We ran GGA-PBEsol on Ru2Al3 in I4/mmm (on the lattice of W2Al3) and found that its mean nearest-neighbour (NN) spacing is 2.657 angstrom and its mean bond length between the Ru site and its 10 nearest neighbours is 2.740 angstrom. We ran r²SCAN on double perovskite Cs2NaBiCl6 (lattice parameters set to Cs2AgBiCl6 values) and found that its mean nearest-neighbour (NN) spacing is 2.922 angstrom and its mean bond length between the Na site and its 6 nearest neighbours is 2.707 angstrom. When tetragonal ScGaAlN3 in #107 ([110]–[001] shear strain: +4.5%) is calculated with GGA-PBEsol, the mean nearest-neighbour (NN) spacing is 2.029 angstrom, the smallest first-neighbour distance of scandium is 2.157 angstrom and the longest Sc bond length in the first coordination shell is 2.194 angstrom. When Mg3NF3 in Pm-3m (+2.4% biaxial strain in the (111) plane, other dimensions held) is calculated with GGA-PBEsol, the mean nearest-neighbour (NN) spacing is 2.139 angstrom, the smallest first-neighbour distance of magnesium is 2.139 angstrom and the longest Mg bond length in the first coordination shell is 2.139 angstrom.